Calculated properties

BiAlIrO6 (No. 163), iridium-193 Mössbauer spectra / r²SCAN / Ir quadrupole splitting: 1.00 mm/s / main component V_zz of the EFG tensor at Ir: 6.42 ×10²¹ V/m² / iridium electric field gradient (EFG) asymmetry parameter: 0.23